r²SCAN predicts that a neutral Ga_Sc center in CaScCu2Ga2 (space group P-3m1, no. 164) (36-atom cell, from the pure elements) has a formation enthalpy of 1.7 eV.
r²SCAN+D3(BJ) gives Nb3Te5Se (space group Cm, no. 8) a theoretical density of 7.007 g/cm³, a mean nearest-neighbour distance of 2.708 Å, a lattice parameter a of 6.309 Å, a b-axis lattice constant of 10.93 Å, a c of 7.151 Å and an interaxial angle β in the conventional cell of 106.8 °.